First-principles data

Formula, Case, Functional, Remark, Shift of the vacuum level by the adsorbate (relative to the adsorbate-free surface) [eV]
bare a-InGaZnO4, "reacted Ta(NMe2)5 (split into C8H24N4Ta (on Ga and O) and C2H6N (on Ga)), surface coverage 0.86 nm⁻²", r2SCAN on r2SCAN+rVV10 geometries, "one small patch, and a learned potential made the glass; other products may be lower", -1.54
amorphous SiO2 with 4.1 OH groups/nm², "intact adsorbed acetic acid, surface coverage 0.69 nm⁻²", r2SCAN on r2SCAN+rVV10 geometries, "one small patch, and a learned potential made the glass; the surface is metastable, as it has a lower form", 0.21
Si(100)-(2×1):H with H–Si–Si–H dimers, "adsorbed product of the step Si-H* + SiH2I2 → Si-SiH2I* + HI, surface coverage 0.85 nm⁻²", r2SCAN on r2SCAN+rVV10 geometries, the product may have lower forms, 0.12
bare m-HfO2(-111) surface, "reacted SiH4 (split into SiH3 (on O) and H (on Hf)), surface coverage 0.76 nm⁻²", r2SCAN on r2SCAN+rVV10 geometries, other products may be lower, 0.31